First-principles data

amorphous InGaZnO4 of low density (5.24 g/cm³), Ga atom (bonded to 4 O; 2.91 Å from the defect) at an O vacancy (charge 0; the missing O was bonded to 2 In and 1 Ga; nearest metals In at 1.7 Å, In at 1.8 Å, Ga at 2.2 Å, Ga at 2.9 Å and In at 3.4 Å); r²SCAN (remark: not checked against measurements; a learned potential made the glass; with the core hole its sign may differ); ΔE<sub>B</sub>(Ga 1s, initial state) with respect to the pristine-film Ga average 0.13 eV; ΔE<sub>B</sub>(Ga 1s, initial state) with respect to the same site in the defect-free cell -0.40 eV
amorphous multicomponent oxide with In, Ga and Zn cations in a mole ratio of 1:4:1, Ga atom (bonded to 4 O; 3.95 Å from the defect) at an O vacancy (charge 0; the missing O was bonded to 1 In and 2 Ga; nearest metals Ga at 1.6 Å, Ga at 1.7 Å, In at 2.0 Å, Ga at 3.0 Å and Ga at 3.3 Å); r²SCAN (remark: not checked against measurements; a learned potential made the glass; with the core hole its sign may differ); ΔE<sub>B</sub>(Ga 1s, initial state) with respect to the pristine-film Ga average 0.24 eV; ΔE<sub>B</sub>(Ga 1s, initial state) with respect to the same site in the defect-free cell -0.01 eV
indium gallium oxide (amorphous, 1 In per 1 Ga), Ga atom (bonded to 4 O; 3.37 Å from the defect) at an O vacancy holding two H (charge +2; as one H on metal and a hydroxyl; the missing O was bonded to 2 In and 1 Ga; nearest metals Ga at 1.9 Å, In at 2.3 Å, In at 2.3 Å, Ga at 3.6 Å and In at 3.7 Å); r²SCAN (remark: not checked against measurements; a learned potential made the glass; without the cell's charged background, about 0.2 eV higher per unit of positive charge; with the core hole its sign may differ); ΔE<sub>B</sub>(Ga 1s, initial state) with respect to the pristine-film Ga average 0.62 eV; ΔE<sub>B</sub>(Ga 1s, initial state) with respect to the same site in the defect-free cell 0.32 eV
amorphous In-Ga-Zn oxide (In:Ga:Zn = 2:1:1), Ga atom (bonded to 6 O; 3.72 Å from the defect) at an O vacancy holding one H (charge +1; as H on metal; the missing O was bonded to 2 Ga and 1 Zn; nearest metals Ga at 1.9 Å, Zn at 1.9 Å, Ga at 2.4 Å, Ga at 2.4 Å and Ga at 3.4 Å); r²SCAN (remark: not checked against measurements; a learned potential made the glass; without the cell's charged background, about 0.2 eV higher per unit of positive charge; with the core hole its sign may differ); ΔE<sub>B</sub>(Ga 1s, initial state) with respect to the pristine-film Ga average 0.09 eV; ΔE<sub>B</sub>(Ga 1s, initial state) with respect to the same site in the defect-free cell 0.03 eV
Ga<sub>2</sub>O<sub>3</sub> in the amorphous state, Ga atom (bonded to 6 O; 3.85 Å from the defect) at an O vacancy holding one H (charge +1; as H on metal; the missing O was bonded to 3 Ga; nearest metals Ga at 1.7 Å, Ga at 2.5 Å, Ga at 2.6 Å, Ga at 3.6 Å and Ga at 3.6 Å); r²SCAN (remark: not checked against measurements; a learned potential made the glass; includes a lasting rearrangement of the glass; without the cell's charged background, about 0.2 eV higher per unit of positive charge; with the core hole its sign may differ); ΔE<sub>B</sub>(Ga 1s, initial state) with respect to the pristine-film Ga average -0.44 eV; ΔE<sub>B</sub>(Ga 1s, initial state) with respect to the same site in the defect-free cell 0.06 eV
gallium zinc oxide (amorphous, 5 Ga per 1 Zn), Ga atom (bonded to 4 O; 3.57 Å from the defect) at interstitial H (charge +1; as a hydroxyl; nearest metals Ga at 2.3 Å, Ga at 2.4 Å, Zn at 2.4 Å, Ga at 2.7 Å and Ga at 2.8 Å); r²SCAN (remark: not checked against measurements; a learned potential made the glass; without the cell's charged background, about 0.2 eV higher per unit of positive charge; with the core hole its sign may differ); ΔE<sub>B</sub>(Ga 1s, initial state) with respect to the pristine-film Ga average -0.14 eV; ΔE<sub>B</sub>(Ga 1s, initial state) with respect to the same site in the defect-free cell -0.32 eV
amorphous In-Ga-Zn oxide (In:Ga:Zn = 1:3:2), Ga atom (bonded to 4 O; 3.54 Å from the defect) at interstitial H (charge -1; as H on metal; nearest metals Zn at 1.6 Å, In at 2.1 Å, Ga at 2.4 Å, Ga at 3.1 Å and Ga at 3.2 Å); r²SCAN (remark: not checked against measurements; a learned potential made the glass; usually not the lowest form at this charge; includes a lasting rearrangement of the glass; without the cell's charged background, about 0.2 eV higher per unit of positive charge; with the core hole its sign may differ); ΔE<sub>B</sub>(Ga 1s, initial state) with respect to the pristine-film Ga average 0.05 eV; ΔE<sub>B</sub>(Ga 1s, initial state) with respect to the same site in the defect-free cell 0.11 eV
amorphous In-Ga-Zn oxide (In:Ga:Zn = 1:2:1), Ga atom (bonded to 4 O; 3.93 Å from the defect) at an O vacancy (charge +2; the missing O was bonded to 3 In; nearest metals In at 2.3 Å, In at 2.5 Å, In at 2.7 Å, Ga at 3.3 Å and Ga at 3.9 Å); r²SCAN (remark: not checked against measurements; a learned potential made the glass; without the cell's charged background, about 0.2 eV higher per unit of positive charge; with the core hole its sign may differ); ΔE<sub>B</sub>(Ga 1s, initial state) with respect to the pristine-film Ga average 0.30 eV; ΔE<sub>B</sub>(Ga 1s, initial state) with respect to the same site in the defect-free cell 0.26 eV
indium gallium oxide (amorphous, 1 In per 5 Ga), Ga atom (bonded to 4 O; to 5 O without the defect; 2.16 Å from the defect) at an O vacancy (charge +2; the missing O was bonded to 3 Ga; nearest metals Ga at 2.0 Å, Ga at 2.2 Å, Ga at 2.3 Å, Ga at 3.2 Å and Ga at 3.9 Å); r²SCAN (remark: not checked against measurements; a learned potential made the glass; without the cell's charged background, about 0.2 eV higher per unit of positive charge; with the core hole its sign may differ); ΔE<sub>B</sub>(Ga 1s, initial state) with respect to the pristine-film Ga average 0.31 eV; ΔE<sub>B</sub>(Ga 1s, initial state) with respect to the same site in the defect-free cell 0.50 eV
amorphous Ga-Zn oxide (Ga:Zn = 1:2), Ga atom (bonded to 4 O; 3.85 Å from the defect) at an O vacancy (charge 0; the missing O was bonded to 1 Ga and 2 Zn; nearest metals Zn at 1.4 Å, Ga at 1.5 Å, Zn at 2.2 Å, Ga at 3.2 Å and Ga at 3.5 Å); r²SCAN (remark: not checked against measurements; a learned potential made the glass; with the core hole its sign may differ); ΔE<sub>B</sub>(Ga 1s, initial state) with respect to the pristine-film Ga average 0.18 eV; ΔE<sub>B</sub>(Ga 1s, initial state) with respect to the same site in the defect-free cell -0.01 eV
gallium zinc oxide (amorphous, 2 Ga per 1 Zn), Ga atom (bonded to 4 O; 3.41 Å from the defect) at interstitial H (charge +1; as a hydroxyl; nearest metals Zn at 2.2 Å, Zn at 2.4 Å, Zn at 2.5 Å, Ga at 2.7 Å and Zn at 2.9 Å); r²SCAN (remark: not checked against measurements; a learned potential made the glass; without the cell's charged background, about 0.2 eV higher per unit of positive charge; with the core hole its sign may differ); ΔE<sub>B</sub>(Ga 1s, initial state) with respect to the pristine-film Ga average 0.05 eV; ΔE<sub>B</sub>(Ga 1s, initial state) with respect to the same site in the defect-free cell 0.03 eV
amorphous multicomponent oxide with In, Ga and Zn cations in a mole ratio of 1:1:2, Ga atom (bonded to 4 O; 2.65 Å from the defect) at an O vacancy (charge 0; the missing O was bonded to 1 In, 1 Ga and 2 Zn; nearest metals In at 1.5 Å, Zn at 2.2 Å, Zn at 2.3 Å, Ga at 2.7 Å and Zn at 3.5 Å); r²SCAN (remark: not checked against measurements; a learned potential made the glass; with the core hole its sign may differ); ΔE<sub>B</sub>(Ga 1s, initial state) with respect to the pristine-film Ga average 0.18 eV; ΔE<sub>B</sub>(Ga 1s, initial state) with respect to the same site in the defect-free cell -0.20 eV
amorphous In-Ga oxide (In:Ga = 1:2), Ga atom (bonded to 4 O; to 5 O without the defect; 3.63 Å from the defect) at interstitial H (charge +1; as a hydroxyl; nearest metals Ga at 2.5 Å, Ga at 2.6 Å, In at 2.7 Å, Ga at 2.7 Å and In at 2.9 Å); r²SCAN (remark: not checked against measurements; a learned potential made the glass; includes a lasting rearrangement of the glass; without the cell's charged background, about 0.2 eV higher per unit of positive charge; with the core hole its sign may differ); ΔE<sub>B</sub>(Ga 1s, initial state) with respect to the pristine-film Ga average 0.26 eV; ΔE<sub>B</sub>(Ga 1s, initial state) with respect to the same site in the defect-free cell 0.24 eV
amorphous multicomponent oxide with In, Ga and Zn cations in a mole ratio of 5:1:6, Ga atom (bonded to 4 O; 3.78 Å from the defect) at interstitial H (charge +1; as a hydroxyl; nearest metals Zn at 2.6 Å, Ga at 2.7 Å, Zn at 2.8 Å, Zn at 2.8 Å and In at 2.9 Å); r²SCAN (remark: not checked against measurements; a learned potential made the glass; without the cell's charged background, about 0.2 eV higher per unit of positive charge; with the core hole its sign may differ); ΔE<sub>B</sub>(Ga 1s, initial state) with respect to the pristine-film Ga average 0.08 eV; ΔE<sub>B</sub>(Ga 1s, initial state) with respect to the same site in the defect-free cell 0.14 eV
gallium zinc oxide (amorphous, 1 Ga per 5 Zn), Ga atom (bonded to 4 O; 3.81 Å from the defect) at interstitial H (charge -1; as a hydroxyl; nearest metals Zn at 2.5 Å, Zn at 2.5 Å, Zn at 2.6 Å, Zn at 2.6 Å and Zn at 3.1 Å); r²SCAN (remark: not checked against measurements; a learned potential made the glass; metals trap two of the electrons, and in HSE06 such forms are almost never as stable as charge +1; includes a lasting rearrangement of the glass; without the cell's charged background, about 0.2 eV higher per unit of positive charge; with the core hole its sign may differ); ΔE<sub>B</sub>(Ga 1s, initial state) with respect to the pristine-film Ga average 0.21 eV; ΔE<sub>B</sub>(Ga 1s, initial state) with respect to the same site in the defect-free cell 0.22 eV
amorphous multicomponent oxide with In, Ga and Zn cations in a mole ratio of 1:3:6, Ga atom (neighbours O at 1.80, 1.82, 1.85 and 2.01 Å; nearest metal Zn at 2.87 Å; 2.4 Å from the defect) at interstitial H (charge +1; as a hydroxyl; nearest metals Ga at 2.4 Å, In at 2.6 Å, In at 2.6 Å, Zn at 2.7 Å and Zn at 2.9 Å); r²SCAN (remark: not checked against measurements; a learned potential made the glass; without the cell's charged background, about 0.2 eV higher per unit of positive charge; with the core hole its sign may differ); ΔE<sub>B</sub>(Ga 1s, initial state) with respect to the pristine-film Ga average 0.05 eV; ΔE<sub>B</sub>(Ga 1s, initial state) with respect to the same site in the defect-free cell 0.54 eV